With r2SCAN+rVV10, we obtain for polar orthorhombic (Pca21) HfO2 with Y on 6.25% of the cation sites and compensating vacancies on 1.56% of the O sites ((111) film at +2% biaxial strain, one quasi-random Hf30Y2O63 cell, single domain, axis 1 the long one and 3 along the polarization as counted from fluorite) (remark: not checked against measurements) a stiffness coefficient C44 of 83 GPa, a stiffness coefficient C55 of 62 GPa and a stiffness coefficient C66 of 106 GPa.
With CCSD(T)//PBE0-D3(BJ), we obtain for the gas-phase reaction Ag(hfac)(CO) → Ag(hfac) + CO (hfac: hexafluoroacetylacetonato) (remark: not checked against measurements) a DH_298 (bond dissociation enthalpy) of 95.7 kJ mol⁻¹.
Calculations on O vacancy with added F near the amorphous Al2O3/amorphous InGaZnO4 interface (0.6 Å from interface 1 on the amorphous Al2O3 side) with HSE06 (remark: one site in one model; shallow levels aren't counted) yield a thermodynamically stable charge state for all Fermi levels in the gap of amorphous InGaZnO4 of 1 e.
Calculations on dissociative electron attachment to gas-phase BaI2 yielding I⁻ and BaI with ωB97M-V//ωB97X-D3(BJ) (remark: not checked against measurements) yield a 0 K thermochemical threshold energy of 0.91 eV.
Calculations on polar o-ZrO2 with 6.25% of the cations replaced by Gd and 1.56% of the O sites left vacant as compensation ((111) layer under equibiaxial strain of 0%, one Zr30Gd2O63 special quasi-random cell, domain-wall-free polarization reversal through the tetragonal phase) with PBEsol (remark: the same calculation in r2SCAN+rVV10 missed its lab check; real films switch at far lower fields) yield an intrinsic coercive field from max. dE/dP along the path, forward switching of 6.8 MV/cm and an intrinsic coercive field from the maximum slope of the switching path, backward of 5.0 MV/cm.
Calculations on (Na, Ga)-codoped w-ZnO with Na on 8.33% and Ga on 8.33% of cation sites (zero pressure, one Zn40Na4Ga4O48 SQS) with r²SCAN (remark: not checked against measurements) yield an electromechanical coupling coefficient k_t² of 9.0 %.
With r²SCAN, we obtain for an O atom (bonded to 2 In and 1 Ga; 3.85 Å from the defect) at interstitial H (charge -1; as a hydroxyl; nearest metals In at 2.7 Å, In at 2.7 Å, In at 3.0 Å, In at 3.3 Å and In at 3.5 Å) in amorphous In-Ga-Zn oxide (In:Ga:Zn = 3:1:1) (remark: such values missed their lab check; a learned potential made the glass; it may ionize in a larger cell; metals trap two of the electrons, and in HSE06 such forms are almost never as stable as charge +1) a ¹⁷O quadrupolar coupling constant C_Q of 3.39 MHz and an EFG asymmetry parameter η of 0.73.
With HISS, we obtain for O vacancy with added H near the amorphous HfO2/amorphous InGa3Zn2O8 interface (2.0 Å from interface 1 on the amorphous HfO2 side) (remark: one site in one model; one charge is only metastable; the passivant doesn't stay bonded at the defect; includes a wider rearrangement of the stack; the same calculation in HSE06 missed its lab check) a thermodynamic charge-state transition energy (+3/+1) measured from the valence band top of amorphous InGa3Zn2O8 of 4.66 eV.
With CCSD(T)//PBE0-D3(BJ), we obtain for the gas-phase reaction PH2(tBu) + HF → PH2F + isobutane (remark: not checked against measurements; the barrier from the reactants' complex may be much higher) a ΔH‡ (298 K), one step, relative to separated reactants of 271.4 kJ mol⁻¹.
With r2SCAN-D4//ωB97X-D3(BJ), we obtain for the gas-phase ion-pair formation e⁻ + SiHClI → SiHI⁺ + Cl⁻ + e⁻ (remark: not checked against measurements) a 0 K thermochemical threshold energy of 8.59 eV.
Calculations on an In atom (bonded to 4 O; to 5 O without the defect; 3.42 Å from the defect) at an O vacancy holding two H (charge 0; as two H on metals; the missing O was bonded to 1 In, 1 Ga and 2 Zn; nearest metals Ga at 1.9 Å, Zn at 2.2 Å, In at 2.4 Å, Zn at 2.5 Å and Ga at 3.5 Å) in a-InGaZnO4 model prepared by cooling at 3 K/ps with LAK on r2SCAN geometries (remark: such values missed their lab check, which had only other elements; a learned potential made the glass) yield a quadrupole coupling constant C_Q of ¹¹⁵In of 178 MHz.
Calculations on the Σ9 (111)/(-1-15)[1-10] asymmetric tilt grain boundary in L12 Al3Sc with PBEsol (remark: not checked against measurements) yield a γGB of 0.834 J/m².
Calculations on the pre-reaction complex of the gas-phase protolysis MoCl5 + CH3CH(CH3)OH → Mo(CH3CH(CH3)O)Cl4 + HCl (spin doublet) with ωB97X-D3(BJ) yield an entropy relative to the separated reactants at 298 K and 1 bar of -176.1 J/(mol K), a Hirshfeld partial charge summed over the first reactant's atoms of -0.19 e and a net spin population on the first reactant fragment of 1.00.
Calculations on a free-standing (111) slab of polar orthorhombic (Pca21) HfO2 with 5 cation layers (polar axis along c, 2 O replaced by NH on each surface per 45 Å² cell) with r2SCAN+rVV10 (remark: not checked against measurements) yield a d_avg(NH2–cation) for 2-fold coordination at the negative polar surface of 2.29 Å, a ⟨q_Bader⟩ for NH2 coordinated by 2 cations on the negative polar face of -0.62 e, an average bond length d_avg of O coordinated to 2 metal atoms at the surface with negative polarization charge of 1.99 Å, an average partial charge (Bader) of O with cation coordination number 2 at the negative polar surface of -1.27 e, an average bond length d_avg of O coordinated to 3 metal atoms at the surface with negative polarization charge of 2.14 Å and an average partial charge (Bader) of O with cation coordination number 3 at the negative polar surface of -1.34 e.
With ωB97M-V/C-PCM//B3LYP-D4, we obtain for the aqueous reaction Si(NH2)2NH(SiH2NH)2 (ring cluster model of silicon nitride) + HF with Si–N cleavage at Si(NH2)2-NH (extra explicit waters: 3, etchant: 1 M, mechanism: associative) (remark: this method missed its lab check) a relative Gibbs energy of the pre-reactive complex (25 °C, separated reactants as zero) of 6.4 kJ mol⁻¹, a G(TS1) − G(separated reactants) for Si–F formation at 25 °C of 26.4 kJ mol⁻¹, a Gibbs free energy of the first intermediate (adduct) relative to the separated reactants at 25 °C of -21.0 kJ mol⁻¹, a ΔG of the second intermediate vs. separated reactants (adduct, 25 °C) of 23.1 kJ mol⁻¹, a G_rel of the 3rd TS (H transfer, T = 25 °C, zero at separated reactants) of 22.8 kJ mol⁻¹ and a ΔG(INT3, adduct) vs. separated reactants at 25 °C of -0.7 kJ mol⁻¹.
With PBEsol, we obtain for perovskite (CaTiO3)_8 containing 7 substitutional Hf at Ti positions (space group P-1, single quasi-random configuration, relaxed stress-free cell) (remark: not checked against measurements) a lowest zone-center optical phonon frequency of the 40-atom cell without LO-TO splitting of 64 cm-1 and an ω_max(Γ) (optical modes, 40-atom cell, no LO-TO splitting) of 799 cm-1.